compound & space group & theory & remark & Debye average elastic wave velocity (v_m) [km s⁻¹] & maximum speed of sound in any direction [km s⁻¹] & speed of the slowest acoustic mode in its slowest direction [km s⁻¹] & polycrystalline acoustic impedance [MRayl] & amorphous limit of the lattice thermal conductivity at room temperature from the Cahill model [W m⁻¹ K⁻¹] \\
\hline
rhombohedral GeAs2Te4 & R-3m, #166 & r2SCAN+rVV10 & - & 2.25 & 4.25 & 1.65 & 22.1 & 0.46 \\
orthorhombic ZnAuLa & Pnma, #62 & PBE & metallic, and in good metals electrons carry most of the heat & 1.64 & 3.62 & 1.26 & 29.6 & 0.40 \\